Simulation summary

1. amorphous SiO2 with 4.1 OH/nm², band of the twist of CH2 bonded to C and N (mixed with the twist of CH2 bonded to two C; rock of CH2 bonded to C and N; the lower in wavenumber of 2 such; one mode per cell) at the reacting site after the step O-H* + SiMe3(NC4H8) → O-SiMe2(NC4H8)* + CH4, in-plane cell area of 1.5 nm²: r²SCAN+rVV10 (remark: one small patch, and a learned potential made the glass; the product may have lower forms) share of the assigned vibration in the band 27 %